DFT results

Formula & Symmetry & System & Method & Remark & Result \\
\hline
Br-doped cubic ZnS (F-43m) with 3.12% of the S sites substituted (8.0×10²⁰ cm⁻³) & - & periodic dopants in charge state q = 0, undoped lattice parameters from r2SCAN, w/o SOC & HSE06 on r²SCAN geometries & not checked against measurements & dopant-induced VB edge shift (host-core reference) -0.058 eV; band-unfolding weight of the VBM state 98 %; fraction of the valence band edge state on bromine 1.0 %; ΔEC on doping (host-core aligned) -0.144 eV; Bloch spectral weight of the CB edge 99 %; bromine character of the conduction band edge 1.2 % \\
reaction 4 Al(CH3CH(CH2)CH3)3(g) + Cu(acac)2(g) → CuAl2(s) + 2 Al(CH3CH(CH2)CH3)2(acac)(g) + 4 CH3CH(CH3)CH3(g) + 4 CH3C(CH2)CH3(g) & - & acac: acetylacetonate & RPBE//rev-vdW-DF2 & this method missed its lab check, putting depositions too far uphill & reaction energy without zero-point or thermal corrections -6.46 eV; reaction free energy ΔG(T = 200 °C, pi = 1 bar for each gas) -10.02 eV; reaction free energy ΔG(T = 300 °C, pi = 1 bar for each gas) -10.73 eV; reaction free energy ΔG(T = 400 °C, pi = 1 bar for each gas) -11.42 eV \\
Zn4SeS3 & P-43m & Gd on Zn's site, an ordered alloy & r²SCAN with HSE06 band edges & a charge may not be stable; a further charge may be stable; this method missed its lab check & minimum stable charge state -1 e \\
Ti(NMe2)4 adsorbed on Ge(100)-(2×1), with one H on each dimer atom & - & coverage 0.78 per nm², intact & RPBE-D3//r²SCAN+rVV10 & not checked against measurements & adsorption energy (negative if bound) -0.62 eV \\
a Si vacancy near the interface of HfO2 on Si(001) & - & 1.6 Å into the Si from interface 2, the lower (001) face of Si against HfO2, at a site bonded to 4 Si & hybrid DFT (HSE06) & one site in one model; the defect moves or rebonds away from this site; includes a wider rearrangement of the stack; not converged with the cell's size; a charge may be bound only by the small cell; this method missed its lab check; includes rebonding & 1D configuration coordinate offset ΔQ, charge states +1/-1 28.1 amu^½ Å \\
hydrogen-terminated (001) surface of GaP with 2×2 periodicity & - & reaction Zn(C2H5)2(g) + H* → ZnC2H5* + C2H6(g) (exchange with a surface group; the molecule's C atom bonds to the surface group's H atom, and the rest of the molecule stays on the surface) at a surface P atom, one H on every surface dimer, 1.18 nm² simulation cell & r²SCAN+rVV10 & - & TS bond length of the new C-H bond 1.57 angstrom; saddle-point distance R(Zn···C) of the bond broken in the reaction 2.11 angstrom; saddle-point distance R(P···H) of the bond broken in the reaction 1.69 angstrom; transition-state ν_imag (lower bound) 1023 cm⁻¹ \\
quartz (silica) & #154 & defect pair of zirconium at the silicon position and zirconium at the silicon position, charge -1, spin 1/2, about C1 symmetry, nucleus: Zr with 4 O at 1.93 to 1.97 Å, part of the defect, 3.06 Å from the atom with the most spin & PBEsol on HSE06 geometries & a lower, rearranged state exists & spin density integrated over the atom's Voronoi cell 0.252 electrons \\
amorphous Ga-Zn-O with Ga:Zn = 1:5 & - & O atom (of a hydroxyl; neighbours Zn at 2.06 Å (which has 5 O), Zn at 2.07 Å (4 O), Zn at 2.10 Å (3 O); H at 0.970 Å; 0.97 Å from the defect) at interstitial H (charge -1; as a hydroxyl; nearest metals Zn at 2.3 Å, Zn at 2.3 Å, Zn at 2.4 Å, Zn at 2.4 Å and Zn at 2.5 Å) & HSE06 on r²SCAN geometries & such values missed their lab check; a learned potential made the glass; it may ionize in a larger cell; metals trap two of the electrons, and in HSE06 such forms are almost never as stable as charge +1; includes a lasting rearrangement of the glass & NQCC C_Q for ¹⁷O -5.42 MHz; EFG tensor asymmetry 0.65 \\